[r2SCAN ΔSCF on r2SCAN+rVV10 geometries] a-SiO2 (4.1 OH/nm²), surface Si atom (bonded to 3 O, and to O of the adsorbate; 1.6 Å below the adsorbate-free surface's top heavy atom) beside reacted Hf(OiPr)4 (split into C9H21HfO3 (on O) and C3H7O (on Si)), surface coverage 0.34 nm⁻² (remark: its lab check passed, but had no case like this; one small patch, and a learned potential made the glass; the surface is metastable, as it has a lower form; other products may be lower): Si 2p3/2 core-level binding energy (CLBE, from the surface's pre-adsorption vacuum level, aligned to one measured peak) = 108.80 eV, E_B(Si 2p3/2) − E_B(substrate Si 2p3/2) = -0.06 eV, Si 2p3/2 BE shift from the substrate line (initial-state part only) = -0.04 eV, ΔBE_final(Si 2p3/2) vs. substrate peak = -0.02 eV
[PBEsol] tetragonal (P42/nmc) Hf0.5Zr0.5O2 co-doped with 6.25 at.% Si and 6.25 at.% Ce (cation basis), fully relaxed Hf14Zr14Si2Ce2O64 supercell, one special quasi-random structure (remark: not checked against measurements; the tetragonal cell is distorted, and is tetragonal only on average): shortest edge length of the pseudo-cubic unit cell = 5.053 Å, intermediate pseudocubic lattice parameter = 5.080 Å, pseudocubic long-axis length = 5.241 Å
[RPBE] Co substituting for Al at the Σ5 (210)[001] symmetric tilt grain boundary in CsCl-type RuAl, 0.84 solute atoms per nm² (remark: not checked against measurements): E_seg (best site, relative to the matching site in bulk RuAl, negative if bound) = -0.25 eV
[r2SCAN molecular dynamics] a-HfO2 carrying 6.7 OH nm⁻², 3.3 nm⁻² of which were then replaced by Cl, recoil ejection of Hf from the surface, kick along the outward normal to the Hf atom, which has 5 Hf-O and 2 Hf-Cl bonds to the surface and lies 3.39 Å below the highest atom, 1.19 nm² cell at 0 K, one trajectory after a recoil of 15.57 eV, the departing fragment being the kicked atoms with any ligands that hung on them, less any that have broken away (remark: may be off, as the trajectory didn't conserve energy well; a learned potential made the glass): normal-component kinetic energy of the leaving fragment at 494.31 fs = 1.63 eV, normal-component kinetic energy of the leaving fragment at 556.88 fs = 0.61 eV
[r2SCAN+rVV10] hydroxylated wurtzite ZnO(0001), with 5.6 bridging OH per nm², Cl atom (in Cl2HSi; bonded to Si; Cl-Si 2.11 Å) of reacted SiHCl3 (split into Cl2HSi (on O) and Cl (on Zn)), coverage 0.92 per nm² (remark: the slab has an unscreened polarization field; other products may be lower): Δz above the uppermost heavy atom of the adsorbate-free surface = 1.3 Å
[HISS] single Ge vacancy in the near-interface region of HfO2 on (001)-oriented Ge, site coordinated to 4 Ge in the Ge layer, 3.2 Å below its upper (001) interface with HfO2 (interface 1) (remark: one site in one model; one charge is only metastable; includes a wider rearrangement of the stack; an unsure charge correction; the same calculation in HSE06 missed its lab check): thermodynamic charge-state transition energy (+1/0) from the top of the germanium valence band = 1.28 eV
[r2SCAN+rVV10] β-Si3N4(10-10) with surface group densities of 4.5 nm⁻² for NH2 and 4.5 nm⁻² for NH, etch step (*N)3Si(NH2) + HF(g) → (*N)2SiF(NH2) + *NH (HF breaking the Si-N back bond), simulation cell of 1.32 nm² (remark: charges from the smooth valence density): Σq_Bader (gas-derived atoms, TS) = -0.25 e, q_Bader summed over the atoms from the gas (adsorbed product state) = -0.39 e
[RPBE] Ni substituting for Al at the coincidence interface of RhAl(110) with O-terminated α-quartz SiO2(0001), one solute atom per 1.25 nm², matched at 10:6 surface cells, rotated by 0°, SiO2 strained by 0.9% and -1.1% (remark: the same calculation in r2SCAN missed its lab check; an idealized interface, with no sites tried inside the SiO2; the partner has distorted; the conductor would break within itself first; the fracture surfaces are metastable; the bare oxygen-rich face may have a lower form): Rice-Wang ΔW_sep per solute, solute retained on the cleaved RhAl surface (< 0 embrittling) = -1.28 eV
[HSE06 ΔSCF] HfO2/Si(001), O atom (bonded to 3 Hf at 2.00 to 2.17 Å; 3.5 Å from the defect's centre; 2.9 Å into the amorphous HfO2 from the interface) at an O vacancy with added H (charge +3; 0.5 Å into the amorphous HfO2 from the interface) in a stack (remark: atoms' shifts narrowly missed their lab check; one small model of the interface; includes a wider rearrangement of the stack; atoms move off their sites; the passivant doesn't stay bonded at the defect): change in the same atom's O 1s binding energy on introducing the defect = 1.04 eV
[DD-RSH-CAM] HfZrO4 (HZO) (P21, No. 4), indium on the hafnium site, ordered alloy (remark: this method missed its lab check): (+/−) level's depth below the conduction band minimum = 5.05 eV
[HSE06] interstitial H near the Si(001)/Si4O5N2 interface, d = 1.3 Å into Si from interface 1, N-bonded (1) for q = +1, Si-bonded (1) for q = -1 (remark: one site in one model; its rebonding leaves an atom further out short of a bond): net spin magnetic moment in charge state 0 = 1 μB, closest-neighbor bond length of the H atom, to Si, charge state 0 = 1.505 Å, intrinsic atomic orbital (IAO) partial charge of H in charge state 0 = -0.17 e, maximum Hirshfeld spin moment on a single atom (Si), charge state 0 = 0.50 μB
[PBEsol on HSE06 geometries] 4H-silicon carbide, complex formed by vanadium on the silicon site and phosphorus on the silicon site, 4H polytype, charge 0, spin 1, on the quasi-cubic site of Si and the quasi-cubic site of Si, about C1 symmetry, nucleus: Si with 4 C at 1.83 to 1.93 Å, 3.08 Å from the atom with the most spin: net unpaired spin inside the atomic Voronoi polyhedron = 0.014 electrons
[harmonic transition-state theory on RPBE//rev-vdW-DF2] the reaction cyclo[CH(SiCl)CHCHCHCH]* → (Cp)* + SiCl* on Si/Ti-terminated Ti5Si3(0001) (remark: the program warned about an electronic state; only an estimate, as no saddle converged): log10(k_1/s⁻¹), forward step, T = 200 °C = 13.0, log10(k_1/s⁻¹), forward step, T = 300 °C = 13.1, log10(k_1/s⁻¹), forward step, T = 400 °C = 13.1, base-10 logarithm of the per-site reverse rate constant in s⁻¹ at 300 °C and unit coverages = 3.8
[RPBE ΔSCF on r2SCAN+rVV10 geometries] bare Pt(111) surface, O atom (in CO; bonded to C) of the adsorbed product of the step Ni(CO)4 → Ni(CO)3* + CO*, surface coverage 0.94 nm⁻² (remark: its lab check passed, but had no case like this; the program warned about the relaxation's electronic state; the product may have lower forms): E_B(O 1s) (E_F = 0, calibrated to one experimental line) = 530.39 eV
[r2SCAN on HSE06 geometries] 2H-aluminum nitride, complex formed by a nitrogen interstitial and a nitrogen interstitial, charge +1, spin 1/2, about C1 symmetry, nucleus: Al with 4 N at 1.87 to 1.88 Å, 2.76 Å from the atom with the most spin (remark: the isotropic part lacks core polarization): isotropic component of the aluminum-27 hyperfine interaction = 31.8 MHz, axial part b of the aluminum-27 hyperfine interaction (A∥ = A_iso + 2b) = 2.84 MHz
[r2SCAN] zircon-type ZrSiO4, nitrogen on the oxygen site, N↑ − N↓ equivalent to 0 μB at q = +1 and 1 μB at q = 0 (remark: one charge is never the lowest (negative U); the same atoms are lower as another defect; the spin is unsure; a lower electronic state was found; such values missed their lab check): Franck–Condon energy E_FC in final charge state +1, from the ground-state geometry of initial charge state 0 = 1.30 eV, Franck–Condon energy E_FC in final charge state 0, from the ground-state geometry of initial charge state +1 = 4.36 eV
[BEEF-vdW on rev-vdW-DF2 geometries] clean tantalum (110) surface, ordered monolayer of the sulfonic acid C12H26O3S (R-SO3H → RSO3* + ½ H2, R = dodecyl), packing density 4.35 molecules/nm², 1 per supercell (remark: this kind of calculation missed its lab check; such changes were mostly too negative; its size may be too small, as electrons can leak through the layer): work function shift relative to the uncoated surface = -3.23 eV
[harmonic transition-state theory on rev-vdW-DF2] Hf(NH)Cl* + H* → Hf(NH)* + HCl* on HfN(100) (Hf/N termination) (remark: this method missed its lab check on barriers; freeing the products takes more than this barrier; the path's real top is probably higher; only an estimate, as no saddle converged; a reactant or product has no intact minimum): base-10 logarithm of the per-site forward rate constant in s⁻¹ at 200 °C and unit coverages = -17.6, base-10 logarithm of the per-site forward rate constant in s⁻¹ at 300 °C and unit coverages = -12.0, base-10 logarithm of the per-site forward rate constant in s⁻¹ at 400 °C and unit coverages = -8.0
[PBEsol ΔSCF on HSE06 geometries] amorphous Al2O3/amorphous InGaZnO4 heterostructure, Zn atom (bonded to 4 O at 1.92 to 2.08 Å; 3.3 Å from the defect's centre; 1.7 Å into the amorphous InGaZnO4 from the interface) at an O vacancy with added 2 H (charge +4; 1.9 Å into the amorphous InGaZnO4 from the interface) in a stack (remark: atoms' shifts narrowly missed their lab check; one small model of the interface; includes a wider rearrangement of the stack; atoms move off their sites; the passivant doesn't stay bonded at the defect): Zn 2p chemical shift from the average binding energy in the bulk-like region of the amorphous InGaZnO4 in the absence of the defect = 0.87 eV, initial-state (IS) core-level shift ΔE_IS of Zn 2p, with the mean binding energy inside the defect-free amorphous InGaZnO4 taken as zero = 0.71 eV, ΔBE(Zn 2p), final-state component, w.r.t. avg. BE inside defect-free a-InGaZnO4 = 0.16 eV
[binary-encounter-Bethe (BEB) theory on Hartree-Fock orbitals with an ωB97M-V threshold] gaseous TePhCl, name: chloro(phenyl)tellurium (remark: not checked against measurements): E(σ_max) for electron-impact ionization = 68 eV
[HSE06 on r2SCAN+rVV10 geometries] polar orthorhombic (Pca21) ZrO2 with Er on 6.25% of the cation sites and compensating vacancies on 1.56% of the O sites, (001) film at +2% biaxial strain, one quasi-random Zr30Er2O63 cell, uniform polarization reversal with oxygen crossing the cation planes, through Pbcm (remark: 4f levels left out): theoretical VBM–CBM gap (at the transition state) = 4.41 eV
[RPBE] hafnium at the coincidence-lattice interface of copper (111) with the tantalum-terminated (0001) face of WC-type TaN, A = 0.66 nm² per solute, coincidence lattice of 4:3 surface meshes, azimuthal rotation 30°, TaN strained by -0.6% and -0.6% (remark: not checked against measurements; an idealized interface, with no sites tried inside the TaN): lowest segregation energy, referenced to a substitutional site in bulk Cu (negative values favour segregation) = -0.27 eV
[HSE06 on r2SCAN+rVV10 geometries] tetragonal (P42/nmc) Hf0.5Zr0.5O2 co-doped with 12.5 at.% Y and 6.25 at.% Mo (cation basis), fully relaxed Hf13Zr13Y4Mo2O64 supercell, one special quasi-random structure (remark: not checked against measurements; the tetragonal cell is distorted, and is tetragonal only on average): highest occupied level relative to that of the polar Pca2_1 phase, aligned at the anions = -0.10 eV, lowest unoccupied level relative to that of the polar Pca21 phase, aligned at the anions = 0.45 eV
[r2SCAN+rVV10] unpassivated β-Ga2O3 (010) surface, etch step (*F)(*O)2(*OH)GaF2 → the surface without it + GaF3(g) (GaF3 leaving; once the site has reacted with 3 HF), simulation cell of 1.37 nm² (remark: it's only for a move to another site; the saddle may be that of another motion; the surface is metastable, as it has a lower form): Ga-O distance at the transition state (a bond that the reaction breaks, shortest of 3) = 2.87 Å, Ga-O distance at the transition state (a bond that the reaction breaks, longest of 3) = 4.45 Å, transition-state F-Ga bond length, shorter of the two bonds broken = 3.06 Å, F-Ga bond length at the saddle point, longer of two broken bonds = 4.04 Å